Calculated properties

DFT (PBEsol) run on orthorhombic W2MoO9 (Cmmm), +4.5% isotropic strain within the (001) plane finished: strain energy = 78.00 meV atom⁻¹, direction-averaged in-plane stress σip (positive for tension) = 17.23 GPa
MACE-MPA-0 (machine-learned potential) run on tetragonal Sr2TiMoO6 (I4/m), +2% equibiaxial strain in (110), other strain components zero finished: strain energy = 11.78 meV atom⁻¹, direction-averaged in-plane stress σip (positive for tension) = 7.054 GPa
DFT (r2SCAN) run on orthorhombic Cs2Tl2Br3Cl3 (Fmm2), uniaxial strain ε = +1.6% along [010] finished: strain energy = 0.808 meV atom⁻¹, longitudinal stress in uniaxial tension (+) or compression (−) = 0.498 GPa
PET-MAD-S 1.6+D3(BJ) (machine-learned potential) run on half-Heusler TiPtGe (F-43m), +1.6% biaxial strain in the (001) plane, other dimensions held finished: strain energy = 9.374 meV atom⁻¹, direction-averaged in-plane stress σip (positive for tension) = 5.259 GPa
GFN1-xTB (tight binding) run on InGa5N6 (Cm), +1% uniaxial strain along [100] finished: strain energy = 0.515 meV atom⁻¹, longitudinal stress in uniaxial tension (+) or compression (−) = 1.218 GPa
PET-OMat-S (machine-learned potential) run on orthorhombic ordered Hf0.5Ti0.5Si2 (Amm2), +2.4% [100] uniaxial strain, lateral dimensions fixed finished: strain energy = 6.891 meV atom⁻¹, longitudinal stress in uniaxial tension (+) or compression (−) = 5.801 GPa
r²SCAN+D3(BJ) run on Nb4S5Se3 (P3m1), +3% biaxial strain in the (0001) plane, other dimensions held finished: strain energy = 24.88 meV atom⁻¹, direction-averaged in-plane stress σip (positive for tension) = 6.231 GPa
PBEsol+D3 run on In2BAlN4 (I-4), +2% biaxial strain in the (001) plane finished: strain energy = 6.326 meV atom⁻¹, direction-averaged in-plane stress σip (positive for tension) = 4.360 GPa
PBE+D3(BJ) run on rhombohedral CsO3Cl (R3m), +0.75% isotropic strain within the (11-20) plane finished: strain energy = 0.214 meV atom⁻¹, direction-averaged in-plane stress σip (positive for tension) = 0.220 GPa
DFT (PBE) run on orthorhombic Ta2O5 (Cmmm), uniaxial strain ε = -1.5% along [001] (remark: doubtful) finished: strain energy = 7.325 meV atom⁻¹
PBE+D3(BJ) run on O1-NiO2, +0.5% isotropic strain within the (0001) plane finished: strain energy = 0.509 meV atom⁻¹, direction-averaged in-plane stress σip (positive for tension) = 1.885 GPa
DFT (r2SCAN) run on α-quartz SiO2 (P3221), -2.4% isotropic strain within the (0001) plane finished: strain energy = 5.343 meV atom⁻¹, direction-averaged in-plane stress σip (positive for tension) = -2.469 GPa
PBE+D4 run on tetragonal In2GaAs3 (I-4m2), +2.4% equibiaxial strain in (001), other strain components zero finished: strain energy = 11.67 meV atom⁻¹, direction-averaged in-plane stress σip (positive for tension) = 2.734 GPa
r²SCAN+rVV10 run on SnMgSTe (R3m), -1.5% biaxial strain in the (0001) plane, other dimensions held finished: strain energy = 4.269 meV atom⁻¹, direction-averaged in-plane stress σip (positive for tension) = -1.832 GPa
DFT (PBEsol) run on anatase-type ZrO2, uniaxial strain ε = +0.5% along [001] finished: strain energy = 0.103 meV atom⁻¹, longitudinal stress in uniaxial tension (+) or compression (−) = 0.625 GPa
PET-OMAD-S (machine-learned potential) run on monoclinic ordered Hf0.25Ti0.75O2 (Cm), +1% isotropic strain within the (100) plane (remark: doubtful) finished: strain energy = 1.669 meV atom⁻¹, direction-averaged in-plane stress σip (positive for tension) = 2.156 GPa